Simulation summary

Calculations on V2CrGa (P4/mmm) with r2SCAN yield a nearest-neighbour V–Cr distance of 2.57 Å and a nearest-neighbour V–Ga distance of 2.65 Å.

With r2SCAN+rVV10, we obtain for Sr2IrN (I-42d, No. 122) a nearest-neighbour Ir–N distance of 1.89 Å and a nearest-neighbour Sr–N distance of 2.74 Å.

With r2SCAN, we obtain for K2B12F12 (C2/c) a nearest-neighbour B–F distance of 1.37 Å and a nearest-neighbour K–F distance of 2.64 Å.

Calculations on WMo3Se2S6 (P-6m2, No. 187) with r2SCAN+rVV10 yield a nearest-neighbour Mo–S distance of 2.41 Å and a nearest-neighbour W–Se distance of 2.51 Å.

With r2SCAN+rVV10, we obtain for C10H12N4O5S (P1) a nearest-neighbour C–S distance of 1.74 Å.

Calculations on Rb4KCuSb2 (R-3m, No. 166) with r2SCAN+rVV10 yield a nearest-neighbour Cu–Sb distance of 2.48 Å, a nearest-neighbour Rb–Cu distance of 3.61 Å, a nearest-neighbour Rb–Sb distance of 3.63 Å and a nearest-neighbour Rb–K distance of 3.80 Å.

With r2SCAN, we obtain for Ce4PuS10 (I4/m, No. 87) a nearest-neighbour Pu–S distance of 2.81 Å and a nearest-neighbour Ce–S distance of 2.83 Å.

Calculations on Na4LiNp3N8 (R-3m, No. 166) with r2SCAN yield a nearest-neighbour Np–N distance of 2.12 Å, a nearest-neighbour Li–N distance of 2.41 Å and a nearest-neighbour Na–N distance of 2.47 Å.

With r2SCAN, we obtain for Ac2GaSi (P21/m, No. 11) a nearest-neighbour Ga–Si distance of 2.61 Å and a nearest-neighbour Ac–Si distance of 3.30 Å.

Calculations on RbLiPu2S4 (Cmcm, No. 63) with r2SCAN yield a nearest-neighbour Li–S distance of 2.38 Å, a nearest-neighbour Pu–S distance of 2.78 Å and a nearest-neighbour Rb–S distance of 3.32 Å.

Calculations on Zr3TaN2 (Cmcm) with r2SCAN yield a nearest-neighbour Ta–N distance of 2.14 Å and a nearest-neighbour Zr–N distance of 2.24 Å.

Calculations on BiAlO3 (P21/c, No. 14) with r2SCAN yield a nearest-neighbour Al–O distance of 1.80 Å and a nearest-neighbour Bi–O distance of 2.17 Å.